According to HSE06+D3(BJ), CH7P7O4 [Pc] (remark: doubtful) has a hole conductivity effective mass (directional harmonic mean) of 1.371 m₀.
At the HSE06 level, pyrite-type SiO2 [Pa-3] shows a computed band gap of 6.65 eV. Measurements on SiO2 (amorphous, fused silica) find a band gap of 9.0 eV (298 K).
At the DD-PBE0 level, SrCaPd2O6 [Amm2] (uniaxial strain ε = -2.4% along [010]) shows a computed band gap of 1.56 eV.
According to r2SCAN, PbHg3S2Se2 [Pmm2] (Amm2-type ordering) has an average electron effective mass of 0.47 m₀.
According to PBEsol, Mn4FePtNi4 [P4mm] ((001) in-plane biaxial strain of +0.8%) has a magnetic moment of 1.93 μB/atom.
At the PBEsol level, In4N2PAs [Pm] shows a V/N of 20.3 Å³ per atom.
At the LDA level, BaAg2GeSSe3 [P1] (remark: doubtful: it includes the strain energy of another functional's geometry) shows an E_f of -0.70 eV per atom.
At the HSE06 level, Ni4ZnO8 [R-3m] shows a maximum local spin moment of 1.705 μ_B.
According to r2SCAN, NiPbH6 [R-3m] ((10-10) in-plane biaxial strain of -1.2%) has a strain energy per atom of 0.911 meV/atom and a direction-averaged in-plane stress σip (positive for tension) of -1.151 GPa.
According to PBEsol, Mg3ZnSe3Te [Pmm2] has a B0 of 48 GPa.
According to EAM (force field), Ta3MoCo2Cu2 [P4mm] (remark: doubtful: it relaxed to a cell whose proportions differ from the given one's by over 8%) has a B0 of 137 GPa.
At the PBEsol level, Mg3HgZnS5 [R3m] (+1.5% biaxial strain in the (11-20) plane, other dimensions held) shows a strain energy per atom of 4.078 meV/atom and a direction-averaged in-plane stress σip (positive for tension) of 1.987 GPa.
According to HSE06+D3(BJ), C8H5NiS5 [P21] (at 3 GPa) has a computed band gap of 1.03 eV.
At the PBEsol level, PdCuSn4 [P4/mmm] (+1.5% uniaxial strain along [001]) shows an electronic DOS in a window of about ±0.2 eV centered on the Fermi energy of 0.352 states/eV per atom, a strain energy per atom of 1.121 meV/atom and a uniaxial stress (tension positive) of 1.069 GPa.
According to r2SCAN, In5P2Sb3 [Imm2] has a volumetric mass density of 5.350 g/cc, an average nearest-neighbor distance of 2.648 Å, a lattice parameter a of 4.445 Å, a cell parameter along the b axis of 22.23 Å, a cell parameter along the c axis of 6.290 Å and a ⟨dNN⟩ (P site, 4-fold coordination) of 2.597 Å.
At the LDA level, SnGeSc4S8 [R3m] (in the SnGeSc4Se8 lattice) shows a hole conductivity effective mass (directional harmonic mean) of 1.245 m₀.
According to mBJ, AcCd2BiO6 [R3] ((0001) in-plane biaxial strain of -3.6%) (remark: doubtful) has a hole conductivity effective mass (directional harmonic mean) of 3.640 m₀.
According to RPA@PBEsol, WMnFeAl [F-43m] (remark: doubtful: it includes the strain energy of another functional's geometry) has an E_f of -0.20 eV per atom.
At the WC level, TiCu3Al2 [P6_3/mmc] shows an electronic DOS in a window of about ±0.4 eV centered on the Fermi energy of 0.469 states/eV per atom.
According to MACE-MPA-0 (machine-learned potential), Sr2Bi2O2Se3 [C2/m] (+3% equibiaxial strain in (001), other strain components zero) has a strain energy per atom of 13.47 meV/atom and a direction-averaged in-plane stress σip (positive for tension) of 2.499 GPa.
According to r2SCAN, Rb2NiF5 [P4/mmm] (collinear AFM, moments changing sign from one (001) plane to the next) has a lattice parameter a of 5.980 Å, a cell parameter along the c axis of 3.996 Å, a volumetric mass density of 3.773 g/cc and an average nearest-neighbor distance of 2.118 Å.
At the r²SCANh level, Li2MnSiSe4 [I-42m] shows a computed band gap of 2.85 eV.
At the PBEsol level, SrGe2Te3 [P-3m1] shows a frequency of the lowest Γ-point optical mode (negative values denote imaginary frequencies) of 31.09 cm^-1.
According to r2SCAN, Ba3Mo2O9 [R-3m] has a V/N of 14.1 Å³ per atom.